Simulation summary

formula	system	method	result
aqueous Y(OH)2(H2O)-OY(OH)2(H2O)	before any attack on the bond shown by the dash	ωB97M-V/SMD//B3LYP-D4	Y(central)–O(leaving) Wiberg index 0.50; IAO atomic charge at the Y centre 1.62 e; intrinsic atomic orbital (IAO) charge of the departing oxygen -0.84 e; ε_HOMO -10.393 eV; orbital energy of the possibly diffuse LUMO 0.466 eV
second reaction intermediate of aqueous-phase cleavage of YCl₂(H₂O)-OY(OH)₂(H₂O), an Y₂O₃ cluster model, at the Y-O bond by H₂O₂ with its O-O bond preserved	3 further explicit waters, etchant at 1 mol/L, a path on which the metal first binds the new group; at this point: with the bond whole and a new group other than water on the metal	ωB97M-V/SMD//B3LYP-D4	Y(central)–O(leaving) Wiberg index 0.44